{"formula": "CaLiAuAl", "sg": "Cmc21", "xc": "r2SCAN", "D(E) averaged from about 0.2 eV below to about 0.2 eV above E_F [states/eV per atom]": 0.422}
{"formula": "BaN3Ti2", "sg": "Immm, orthorhombic", "xc": "TM", "D(E) averaged from about 0.2 eV below to about 0.2 eV above E_F [states/eV per atom]": 0.367}
{"formula": "CrB-type ScSi", "sg": "Cmcm", "case": "at 5 GPa", "xc": "r2SCAN-L", "D(E) averaged from about 0.2 eV below to about 0.2 eV above E_F [states/eV per atom]": 0.497, "average Fermi velocity [10⁵ m/s]": 4.402}
{"formula": "CuTa2W2", "sg": "I4/mmm, tetragonal", "xc": "MS-B86bl", "D(E) averaged from about 0.2 eV below to about 0.2 eV above E_F [states/eV per atom]": 0.609}